Computed values

compound & space group & system & functional & remark & volume [Å3/atom] \\
\hline
ordered Mg$_{0.125}$Cd$_{0.75}$Zn$_{0.125}$S & P$\bar{4}$2m, no. 111 & under 1 GPa pressure & HSE & - & 24.0 \\
CaAuIn3 & I4mm & - & GGA-PBEsol & - & 24.7 \\
HfZr$_{2}$Ni$_{4}$Ge$_{2}$Si$_{2}$ & Immm, no. 71 & - & GGA-PBEsol & - & 14.2 \\
Cs$_{2}$BaCd$_{2}$Te$_{4}$ & C2/m, no. 12 & - & r²SCAN & - & 42.6 \\
ordered In$_{0.5}$Ga$_{0.5}$Se & P4/mmm, no. 123 & - & PET-OMat-S (machine-learned potential) & - & 23.9 \\
Ta$_{5}$WTi$_{4}$ & P4/mmm, no. 123 & under 3 GPa pressure & r²SCAN & - & 17.0 \\
CmS2 & Fm-3m & - & r²SCAN & - & 23.5 \\
Mo$_{2}$In$_{2}$C & P6$_{3}$/mmc, no. 194 & ε$_{biax}$ = -1% in the (0001) plane & GGA-PBEsol & - & 16.1 \\
Hf$_{2}$W$_{7}$ & P$\bar{3}$m1, no. 164 & - & PET-OMat-S (machine-learned potential) & - & 17.0 \\
TiCoRhSi & Cmmm, no. 65 & - & GGA-PBEsol & - & 12.4 \\
ordered Ta$_{2}$V$_{3}$Ge$_{0.5}$Si$_{0.5}$ & P$\bar{3}$m1, no. 164 & ε$_{biax}$ = -1% in the (0001) plane & GGA-PBEsol & - & 14.3 \\
GeSe$_{2}$ & I$\bar{4}$2d, no. 122 & - & DFT-LDA & doubtful: it relaxed to a cell whose proportions differ from the given one's by over 8% & 25.2 \\
TiZrBi & P4/nmm & - & PET-OMat-S (machine-learned potential) & - & 23.1 \\
MnSn$_{2}$TaO$_{8}$ & Immm, no. 71 & - & HSE & - & 11.6 \\
Ca$_{2}$H$_{3}$Br & P$\bar{3}$m1, no. 164 & +1.6% [0001] uniaxial strain & PET-OMat-S (machine-learned potential) & - & 15.5 \\
CsMg$_{2}$Pb$_{2}$As$_{3}$ & Pmmm, no. 47 & - & PET-MAD-S 1.6 (machine-learned potential) & - & 31.8 \\